{"formula": "Cd2K2F2Br3Cl", "sg": "No. 6", "xc": "DFT-r2SCAN", "remark": "doubtful", "hole eff. mass (directional harmonic avg.) [mₑ]": 1.098}